formula & symmetry & theory & formation energy [eV/atom] \\
\hline
Ba2 F6 Pb1 & Immm & PBEsol & -3.35 \\